DFT results

1. MgZn$_{2}$F$_{6}$ in P$\bar{3}$1m: SevenNet-l3i5+D3(BJ) (machine-learned potential) lowest zone-centre optic mode frequency (negative when imaginary) 73.33 cm^-1
2. GaAl$_{3}$N$_{4}$ in Pm: PET-OMAD-S (machine-learned potential) (remark: without LO-TO splitting) highest phonon wavenumber at q = 0 (without LO–TO splitting) 717 cm^-1
3. MgYAl4 in P-3m1: DFT (PBEsol) average volume per atom 19.1 Å3/atom
4. Zr$_{2}$VFe$_{3}$ in R$\bar{3}$m, under 4 GPa: r2SCAN+rVV10 (remark: doubtful) N(E) within ~0.2 eV of E$_{F}$ 0.741 states/eV per atom, degree of spin polarisation around E$_{F}$ 25.36 %, maximum spin magnetic moment on a single atom 2.270 μ_B
5. half-Heusler titanium cobalt antimonide: PET-MAD-S 1.6 (machine-learned potential) average volume per atom 16.6 Å3/atom
6. K$_{2}$InBiCl$_{6}$ in R3: DFT (r2SCAN) average volume per atom 34.0 Å3/atom
7. CaIn2Se4 in Fd-3m: r2SCAN+D3(BJ)-ATM average volume per atom 28.2 Å3/atom
8. stibnite Sb2S3 in Pnma, +1.5% biaxial strain in the (001) plane: TASK calculated minimum direct band gap 2.025 eV; vs expt.: unstrained Sb2S3 (Pnma): smallest direct gap = 1.72 eV (single crystal, optical absorption)
9. Mg$_{5}$TiAl$_{2}$ in C222: MACE-MPA-0 (machine-learned potential) polycrystalline shear modulus in the Voigt-Reuss-Hill approximation 25.15 GPa, Young's modulus (Voigt–Reuss–Hill average) 65.47 GPa, largest normal-mode wavenumber at the simulation cell's Brillouin-zone center 267.9 cm^-1, mixing energy relative to Ti$_{3}$Al and Mg$_{3}$Al in the I4/mmm structure 55.14 meV atom⁻¹, polycrystalline Poisson's ratio ν (Hill average) 0.302, v$_{L}$ (polycrystal) 6.166 km/s
10. CoNi$_{3}$Pt$_{2}$ in P3m1: DFT (LDA) (remark: doubtful: it includes the strain energy of another functional's geometry) enthalpy of formation 0.10 eV per atom
11. molybdenum dinitride in P$\bar{6}$m2, (0001) biaxial strain, ε = -1%: PET-MAD-S 1.6 (machine-learned potential) (remark: without LO-TO splitting) highest phonon wavenumber at q = 0 (without LO–TO splitting) 1362 cm^-1
12. Rb$_{2}$HgGeSe$_{4}$ in I$\bar{4}$2m: DFT (r2SCAN) lattice parameter along the a axis 8.307 angstrom, length of lattice vector c 6.992 angstrom, theoretical density 5.231 g/cc, mean NN distance 2.700 angstrom, minimum distance from Hg to its nearest neighbors 2.725 angstrom, longest Hg bond length in the first coordination shell 2.725 angstrom